a collision-limit estimate on r2SCAN-D4//PBE0-D3(BJ) predicts that the gas-phase reaction GeCl(NMe2)3 → GeCl(NMe2)2 + NMe2 (remark: not checked against measurements) has a log₁₀ of the upper-bound high-pressure-limit rate coefficient in s⁻¹ at 200 °C of -8.0, a log₁₀ of the upper-bound high-pressure-limit rate coefficient in s⁻¹ at 300 °C of -3.1 and a log₁₀ of the upper-bound high-pressure-limit rate coefficient in s⁻¹ at 400 °C of 0.4.
a collision-limit estimate on ωB97M(2)//PBE0-D3(BJ) predicts that the gas-phase reaction GeMe2(NMe2)2 → GeMe2(NMe2) + NMe2 (remark: not checked against measurements) has a log₁₀ of the upper-bound high-pressure-limit rate coefficient in s⁻¹ at 200 °C of -14.6, a log₁₀ of the upper-bound high-pressure-limit rate coefficient in s⁻¹ at 300 °C of -8.5 and a log₁₀ of the upper-bound high-pressure-limit rate coefficient in s⁻¹ at 400 °C of -4.3.
a collision-limit estimate on PBE0-D3(BJ) gives the gas-phase reaction ReCl3 → ReCl2 + Cl (remark: not checked against measurements; a ground state's spin is unsure) a log₁₀ of the upper-bound high-pressure-limit rate coefficient in s⁻¹ at 200 °C of -19.6, a log₁₀ of the upper-bound high-pressure-limit rate coefficient in s⁻¹ at 300 °C of -13.5 and a log₁₀ of the upper-bound high-pressure-limit rate coefficient in s⁻¹ at 400 °C of -9.3.
a collision-limit estimate on PBE0-D3(BJ) gives the gas-phase reaction Si(NCO)(NMe2)3 → Si(NMe2)3 + NCO (remark: not checked against measurements) a log₁₀ of the upper-bound high-pressure-limit rate coefficient in s⁻¹ at 200 °C of -37.8, a log₁₀ of the upper-bound high-pressure-limit rate coefficient in s⁻¹ at 300 °C of -27.8 and a log₁₀ of the upper-bound high-pressure-limit rate coefficient in s⁻¹ at 400 °C of -20.8.
a collision-limit estimate on r2SCAN-D4//PBE0-D3(BJ) gives the gas-phase reaction MoCpMe(CO)3 → MoMe(CO)3 + Cp (remark: not checked against measurements) a log₁₀ of the upper-bound high-pressure-limit rate coefficient in s⁻¹ at 200 °C of -19.9, a log₁₀ of the upper-bound high-pressure-limit rate coefficient in s⁻¹ at 300 °C of -12.8 and a log₁₀ of the upper-bound high-pressure-limit rate coefficient in s⁻¹ at 400 °C of -7.7.
a collision-limit estimate on r2SCAN-D4//PBE0-D3(BJ) predicts that the gas-phase reaction Mn(dmp)2 → Mn(dmp) + dmp (dmp: 3-dimethylaminopropyl) (remark: not checked against measurements) has a log₁₀ of the upper-bound high-pressure-limit rate coefficient in s⁻¹ at 200 °C of -10.1, a log₁₀ of the upper-bound high-pressure-limit rate coefficient in s⁻¹ at 300 °C of -4.6 and a log₁₀ of the upper-bound high-pressure-limit rate coefficient in s⁻¹ at 400 °C of -0.7.
a collision-limit estimate on PBE0-D3(BJ) gives the gas-phase reaction [AlH2Cl]2 → 2 AlH2Cl (remark: not checked against measurements) a log₁₀ of the upper-bound high-pressure-limit rate coefficient in s⁻¹ at 200 °C of 2.7, a log₁₀ of the upper-bound high-pressure-limit rate coefficient in s⁻¹ at 300 °C of 5.2 and a log₁₀ of the upper-bound high-pressure-limit rate coefficient in s⁻¹ at 400 °C of 7.0.
a collision-limit estimate on r2SCAN-D4//PBE0-D3(BJ) predicts that the gas-phase reaction TiCl3(acac) → TiCl2(acac) + Cl (acac: acetylacetonato) (remark: not checked against measurements) has a log₁₀ of the upper-bound high-pressure-limit rate coefficient in s⁻¹ at 200 °C of -17.8, a log₁₀ of the upper-bound high-pressure-limit rate coefficient in s⁻¹ at 300 °C of -11.7 and a log₁₀ of the upper-bound high-pressure-limit rate coefficient in s⁻¹ at 400 °C of -7.5.